| Formula | Space group | System | Functional | Remark | Result |
|---|---|---|---|---|---|
| interstitial O near the interface of Al2O3 on cation-terminated In0.5Ga0.5As(001) | - | 0.8 Å into the In0.5Ga0.5As from interface 2, the lower cation-terminated (001) face of In0.5Ga0.5As against Al2O3, bonded to 1 As + 1 In at charge 0, bonded to 1 Ga + 2 In at charge -2 | TASK | one site in one model; one charge is only metastable; the same calculation in HSE06 missed its lab check | transition level above valence band of In0.5Ga0.5As (0/-1) 1.60 eV; transition level above valence band of In0.5Ga0.5As (-1/-2) -0.22 eV |
| silicon carbodiimide nitride | Aea2 | W_Si center | G0W0 from r2SCAN + r2SCAN relaxation energies | spin-orbit coupling matters here, and is left out; less sure for a partly filled d or f shell; the host's gap may be too narrow; not converged with the cell's size; not checked against measurements | transition level above valence band (+2/+1) 1.81 eV |
| vanadium on Mo's site in free-standing monolayer MoSi2N4 | - | - | rev-vdW-DF2 | - | most stable charge with Fermi level in mid gap -1 e |
| CuAu-ordered Ga0.5Al0.5As | P-4m2 | Co_i center, ordered alloy | r2SCAN | a lower state may be missing | unpaired electrons (charge +1) 2; unpaired electrons (charge 0) 1; unpaired electrons (charge -1) 0.0; local moment on the Co atom (charge +1, in its PAW sphere) 1.81 μB; local moment on the Co atom (charge 0, in its PAW sphere) 1.21 μB |
| Al(CH3)3 adsorbed on the Al-terminated Al3Ti(110) surface pre-covered by 8.6 Br nm⁻² | - | slab area 1.4 × 10⁻¹⁴ cm² per cell | optB88-vdW//rev-vdW-DF2 | the same calculation in rev-vdW-DF2 missed its lab check on clean surfaces; the surface itself rearranges; the layer rearranges into a lower form than its reference; an adsorbed state may be short-lived; it may split as it lands; the layer has a lower arrangement that the search missed; may include a further rebuilding of the surface | adsorption energy (negative if bound) -0.62 eV |
| amorphous In-Ga-Zn oxide (In:Ga:Zn = 1:3:6) | - | O atom (neighbours Ga at 1.90 Å (which has 4 O), Zn at 1.99 Å (4 O), Zn at 2.07 Å (4 O), Zn at 2.10 Å (4 O); 2.2 Å from the defect) at an O vacancy (charge +2; the missing O was bonded to 2 Ga and 1 Zn; nearest metals Ga at 2.0 Å, Zn at 2.5 Å, Zn at 3.1 Å, Ga at 3.2 Å and Zn at 3.4 Å) | HSE06 ΔSCF on r2SCAN geometries | not checked against measurements; a learned potential made the glass; includes a lasting rearrangement of the glass; without the cell's charged background, about 0.2 eV higher per unit of positive charge | core-level O 1s binding-energy shift (relative to its element's mean in the defect-free film) 0.97 eV |
| non-crystalline In-Zn oxide of metal composition In:Zn = 1:5 | - | sample 5, generated by quenching, no defect introduced | LAK ΔSCF on r2SCAN geometries | such values missed their lab check; a learned potential made the glass | change in the mean binding-energy difference O 1s less In 3d (relative to crystalline In2O3) 0.00 eV; change in the mean binding-energy difference O 1s less Zn 2p (relative to crystalline ZnO) -0.43 eV |
| (001) facet of monoclinic HfO2 hydroxylated to 7.6 bridging OH sites per nm² | - | band of the Mo-O stretch of O bonded to Mo (one mode per cell) at the reacting site after the step O-H* + MoO2Cl2 → O-MoO2Cl* + HCl, computational cell 1.1 nm² in area | r2SCAN+rVV10 | not checked against measurements; the product may have lower forms | infrared intensity (per cell, field normal to the surface) 78 km/mol |
| non-crystalline In-Zn oxide of metal composition In:Zn = 1:2 | - | O atom (bonded to 4 Zn; 2.97 Å from the defect) at an O vacancy holding one H (charge -1; as H on metal; the missing O was bonded to 2 In and 2 Zn; nearest metals Zn at 1.9 Å, In at 2.1 Å, Zn at 2.4 Å, In at 2.5 Å and Zn at 2.9 Å) | LAK on r2SCAN geometries | such values missed their lab check; a learned potential made the glass; it may ionize in a larger cell; metals trap two of the electrons, and in HSE06 such forms are almost never as stable as charge +1; includes a lasting rearrangement of the glass | quadrupole coupling C_Q of ¹⁷O 2.39 MHz |
| bixbyite indium oxide | Ia-3 | F_i-Mo_In associate, charge 0, spin 1, on the In site with 6 O at a mean 2.19 Å, about C1 symmetry, nucleus: In with 6 O at 2.13 to 2.25 Å, 3.34 Å from the atom with the most spin | DD-PBE0 on HSE06 geometries | - | quadrupole coupling eQVzz/h of ¹¹⁵In 153 MHz; net spin on the atom (in its Voronoi cell) 0.011 electrons |
| zinc-blende ZnS(110) with 1 ML of H2S (one per surface Zn), one third dissociated to SH + H | - | reaction S-H* + SiH3(NiPr2) → S-SiH3* + HNiPr2 (first ligand exchange), slab model with a 1.22 nm² lateral cell | ωB97M-V//r2SCAN+rVV10 | r2SCAN+rVV10 missed its lab check on barriers; a barrierless path may exist; a lower path may exist; the reference surface relaxed to a lower form | activation barrier (from the adsorbed state) 0.53 eV; transition-state energy (relative to the separated reactants) -0.02 eV; reverse barrier (from the adsorbed products) 0.75 eV |
| clean Cu(111) | - | reaction SiH3(NiPr2) → SiH3* + NiPr2* (dissociative adsorption), slab model with a 0.88 nm² lateral cell | RPBE//r2SCAN+rVV10 | r2SCAN+rVV10 missed its lab check on barriers | activation barrier (from the adsorbed state) 1.31 eV; transition-state energy (relative to the separated reactants) 2.36 eV; reverse barrier 0.48 eV; overall barrier (largest rise from any state to a later one) 2.36 eV |
| alpha-quartz silica | - | Zr_Si-Ge_Si associate, net magnetization 0 μB (q = 0), 1 μB (q = -1) | DD-r2SCAN | the same atoms are lower as another defect; the pair isn't bound at some charges | mass-weighted displacement ΔQ between the charge states (0/-1) 9.44 amu^½ Å; largest displacement of an atom between the charge states (0/-1) 0.83 Å |
| clean Co(0001) | - | S atom (bonded to 2 C, and to Co of the surface) of intact adsorbed thiophene, surface coverage 1.19 nm⁻² | r2SCAN ΔSCF on r2SCAN+rVV10 geometries | not checked against measurements; at best metastable, as a reacted form is lower | core-level S 2p3/2 binding-energy shift (relative to S bonded to 2 C in gaseous thiophene, after adding the adsorbate-free surface's work function) -1.37 eV; initial-state part of the S 2p3/2 shift (relative to S bonded to 2 C in gaseous thiophene, after adding the adsorbate-free surface's work function) 1.75 eV; final-state (screening) part of the S 2p3/2 shift (relative to S bonded to 2 C in gaseous thiophene, after adding the adsorbate-free surface's work function) -3.12 eV |
| gaseous HtBu-amd | - | name: N,N'-di-tert-butylacetamidine | binary-encounter-Bethe (BEB) theory on G0W0 levels//ωB97X-D3(BJ) | not checked against measurements | electron energy at the peak of the ionization cross section 73 eV |
| amorphous Si3N4 with NH2 and NH surface densities of 4.3 and 4.3 nm⁻² | - | etch step (*N)3Si(OH) + H2O(g) + H2O(g) → (*N)2Si(OH)2 + *NH + H2O(g) (H2O breaking the Si-N back bond, with a second H2O as the proton's relay), reacting Si: initial d(Si-O) = 1.65 Å, d(Si-N) = 1.73, 1.78, 1.79 Å, 1.78 Å bond broken, 1.16 nm² supercell | rev-vdW-DF2//r2SCAN+rVV10 | not checked against measurements; a better way to the gas may need less; its edge-sharing tetrahedra may be unusually reactive; one patch of a glass that a learned potential made; one site of one small amorphous model; the surface is metastable, as it has a lower form | desorption energy of the gaseous product 0.50 eV |
| amorphous Ga2O3 | - | Ga atom (with a share of the trapped electrons; neighbours O at 1.93, 1.96, 1.98 and 1.98 Å; nearest metal Ga at 2.53 Å; 1.55 Å from the defect) at an O vacancy (charge 0; the missing O was bonded to 3 Ga; nearest metals Ga at 1.4 Å, Ga at 1.5 Å, Ga at 2.3 Å, Ga at 3.3 Å and Ga at 3.3 Å) | r2SCAN | not checked against measurements; a learned potential made the glass; with the core hole its sign may differ | initial-state Ga 1s binding-energy shift (relative to its element's mean in the defect-free film) 0.07 eV; initial-state Ga 1s binding-energy shift (relative to the same atom without the defect) 0.11 eV |
| half-OH, half-H terminated Si(100)-(2×1) surface (one of each per dimer, every OH on the same side of the row) | - | etch step (*Si)2(*SiH)Si(OH) + HBr(g) → (*Si)2SiBr(OH) + *SiH2 (HBr breaking the Si-Si dimer bond), periodic surface cell, 1.18 nm² in area | r2SCAN+rVV10 | the surface is metastable, as it has a lower form | zero-point correction to the activation barrier (from the adsorbed state) -0.06 eV; zero-point correction to the transition-state energy (relative to the separated reactants) -0.01 eV; zero-point correction to the reaction energy (from the separated reactants to the product) 0.08 eV |
| (0001)-oriented α-phase Al2O3 (initially adsorbate-free) with 2 F substituted per O removed, at 7.3 O removed per nm² | - | removal of one surface atom as AlF3(g), periodic surface cell, 1.37 nm² in area | rev-vdW-DF2//r2SCAN+rVV10 | not checked against measurements; a rebuilt layer, which a real surface needn't reach; an upper bound | removal energy (at the easiest site found, with any ligands taken from the surface) 2.49 eV |
| interstitial H near the interface of HfO2 on Ge(001) | - | 5.3 Å into the Ge from interface 2, the lower (001) face of Ge against HfO2, bonded to 2 Ge at charge +1, bonded to 1 Ge at charge -1 | HISS | one site in one model; its depth differs with its charge; the same calculation in HSE06 missed its lab check | transition level above valence band of Ge (+1/-1) 0.68 eV |
| A-type lanthanum oxide | - | H_i-Al_La associate, net charge +1 e | r2SCAN | - | Bader charge of La (mean over 2 atoms 4.6 Å from the defect's centre) 2.11 e |
| amorphous multicomponent oxide with In, Ga and Zn cations in a mole ratio of 1:4:1 | - | O atom (bonded to 3 Ga; 2.89 Å from the defect) at an O vacancy holding one H (charge +1; as H on metal; the missing O was bonded to 2 Ga and 1 Zn; nearest metals Ga at 1.7 Å, Ga at 2.2 Å, Zn at 2.7 Å, Ga at 2.9 Å and Ga at 3.5 Å) | r2SCAN | not checked against measurements; a learned potential made the glass; without the cell's charged background, about 0.2 eV higher per unit of positive charge; with the core hole its sign may differ | initial-state O 1s binding-energy shift (relative to its element's mean in the defect-free film) 0.59 eV; initial-state O 1s binding-energy shift (relative to the same atom without the defect) 0.15 eV |
| fully NH-covered TiN(111), with NH on the N sites that continue the bulk lattice | - | Cl atom (in ClH2Si; bonded to Si; accepting 2 H bonds from N) of the adsorbed product of the step N-H* + SiH2Cl2 → N-SiH2Cl* + HCl, surface coverage 1.08 nm⁻² | RPBE ΔSCF on r2SCAN+rVV10 geometries | not checked against measurements; an idealized termination; the product may have lower forms; the hole is probably overscreened in this small cell | core-level Cl 2p3/2 binding-energy shift (relative to Cl bonded to Si in gaseous SiH2Cl2, after adding the adsorbate-free surface's work function) -3.72 eV |
| tantalum disilicide | P6222 | Sn_Si center, Δμi ≤ 0 and vacancy E_f ≥ 0 as the only bounds on the rich limits, no limits from other compounds | PBEsol on r2SCAN geometries | not checked against measurements | solution energy (Ta-rich, Sn from bulk Sn) 0.93 eV; solution energy (Si-rich, Sn from bulk Sn) 1.80 eV |